DFT results

According to rev-vdW-DF2, AbbA BaaB stacking of GaSe-type Ga$_{2}$SeTe (Te-Ga-Ga-Se from the bottom) on GaSe-type Ga$_{2}$SeTe (Se-Ga-Ga-Te from the bottom) (stacking notation starts at the bottom, capitals mark anions) (remark: not checked against measurements) has an interlayer shear phonon frequency with the layers treated as rigid of 13.1 cm-1 and an interlayer breathing frequency ω$_{LB}$ in the rigid-layer model of 23.7 cm-1. According to r²SCAN+rVV10, a parallel bilayer of CdI2-type ZnCl2 on GaS in AbbA BcA stacking (site order bottom to top, uppercase = anion, coherently strained layers) (remark: not checked against measurements; rough, as the fitted sliding curve is poor) has an interlayer shear phonon frequency with the layers treated as rigid of 16.3 cm-1. At the rev-vdW-DF2 level, a parallel bilayer of GeI2 in AbC AbC stacking (sites lettered from the bottom, anions in capitals) (remark: not checked against measurements) shows an interlayer shear phonon frequency with the layers treated as rigid of 12.9 cm-1 and an interlayer breathing frequency ω$_{LB}$ in the rigid-layer model of 24.3 cm-1. At the optB86b-vdW level, a parallel bilayer of MgBr2 in AbC BcA stacking (sites lettered from the bottom, anions in capitals) (remark: not checked against measurements) shows an interlayer shear phonon frequency with the layers treated as rigid of 14.2 cm-1 and an interlayer breathing frequency ω$_{LB}$ in the rigid-layer model of 31.8 cm-1. According to rev-vdW-DF2, a parallel bilayer of Bi2SeTe2 in AbCaB AbCaB stacking (stacking notation starts at the bottom, capitals mark anions) (remark: not checked against measurements) has an interlayer shear phonon frequency with the layers treated as rigid of 8.7 cm-1 and an interlayer breathing frequency ω$_{LB}$ in the rigid-layer model of 18.2 cm-1.